[r2SCAN] Al4PtIr3 (No. 166): DOS near EF (about ±0.2 eV) = 0.699 states/eV per atom
[EAM (force field)] Au4Pd4Zr (No. 139): isotropic shear modulus μ (Hill approximation) = 29.01 GPa, E_VRH = 81.81 GPa, second-order elastic constant C11 = 209.3 GPa, second-order elastic constant C12 = 107.0 GPa, second-order elastic constant C13 = 140.5 GPa, second-order elastic constant C33 = 168.1 GPa